With PBEsol on HSE06 geometries, we obtain for the iron–zinc complex (FeGa–ZnGa) in monoclinic gallium oxide (charge +2, spin 3, on the Ga site with 4 O at a mean 1.84 Å and the Ga site with 6 O at a mean 2.00 Å, about C1 symmetry, nucleus: Ga with 4 O at 1.82 to 1.87 Å, 6.59 Å from the atom with the most spin) (remark: the ground state is unsure; not a gapped ground state in this method) a C_Q(⁶⁹Ga) of -22.7 MHz and a ∫(ρ↑ − ρ↓) dV over the atom's Voronoi cell of -0.003 electrons. With HSE06, we obtain for molybdenum in an interstitial position (Mo_i) in α-gallium nitride (charge +2, spin 1, about Cs symmetry, nucleus: Ga with 4 N at 1.91 to 1.99 Å, 3.87 Å from the atom with the most spin, mean of 2 alike) a C_Q(⁶⁹Ga) of 19.8 MHz, an asymmetry parameter η of 0.85, a ∫(ρ↑ − ρ↓) dV over the atom's Voronoi cell of 0.001 electrons and a net s-electron spin within the atom's projector augmented-wave sphere of 0.001 electrons. Calculations on the gallium–magnesium complex (GaSi–MgSi) in 4H-silicon carbide (4H polytype, charge -1, spin 1, on the hexagonal site of Si and the quasi-cubic site of Si, about C1 symmetry, nucleus: Ga with 4 C at 1.98 to 1.99 Å, part of the defect, 1.98 Å from the atom with the most spin) with HSE06 (remark: the ground state is unsure) yield a C_Q(⁶⁹Ga) of 8.02 MHz, an asymmetry parameter η of 0.70, a ∫(ρ↑ − ρ↓) dV over the atom's Voronoi cell of 0.003 electrons, a net s-electron spin within the atom's projector augmented-wave sphere of -0.005 electrons, a p-projected spin magnetization within the atom's PAW sphere of -0.002 electrons and an integrated d spin density inside the atomic PAW sphere of 0.014 electrons. With PBEsol on HSE06 geometries, we obtain for the gallium–niobium complex (GaSn–NbSn) in rutile tin dioxide (charge +1, spin 1/2, about Cs symmetry, nucleus: Ga with 5 O at 1.91 to 2.17 Å, part of the defect, 2.17 Å from the atom with the most spin) a C_Q(⁶⁹Ga) of 22.9 MHz and a ∫(ρ↑ − ρ↓) dV over the atom's Voronoi cell of -0.006 electrons. With HSE06, we obtain for the fluorine–gallium complex (FO–GaHf) in HZO (space group Pc, #7) (polar orthorhombic phase, Hf and Zr in alternate (001) planes, charge +1, spin 1/2, on the O site with 2 Hf and 1 Zr at a mean 2.11 Å, about C1 symmetry, nucleus: Ga with 5 O at 1.89 to 2.05 Å, part of the defect, 2.02 Å from the atom with the most spin) (remark: a lower, rearranged state exists) a C_Q(⁶⁹Ga) of -15.9 MHz, an asymmetry parameter η of 0.75, a ∫(ρ↑ − ρ↓) dV over the atom's Voronoi cell of -0.009 electrons, a net s-electron spin within the atom's projector augmented-wave sphere of -0.004 electrons and a p-projected spin magnetization within the atom's PAW sphere of -0.008 electrons. Calculations on the gallium–vacancy complex (GaAl–VN) in wurtzite aluminum nitride (space group P63mc, #186) (charge -2, spin 1/2, about Cs symmetry, nucleus: Ga with 3 N at 2.03 to 2.06 Å, part of the defect, 2.75 Å from the atom with the most spin) with r2SCAN on HSE06 geometries yield a C_Q(⁶⁹Ga) of -31.7 MHz and a ∫(ρ↑ − ρ↓) dV over the atom's Voronoi cell of 0.053 electrons. With PBEsol on HSE06 geometries, we obtain for Ga on Mg's site next to a vacancy of O in MgO (space group Fm-3m) (charge 0, spin 1/2, about C4v symmetry, nucleus: Ga with 5 O at 2.23 to 2.34 Å, part of the defect and with the most spin) a C_Q(⁶⁹Ga) of -15.0 MHz and a ∫(ρ↑ − ρ↓) dV over the atom's Voronoi cell of 0.232 electrons.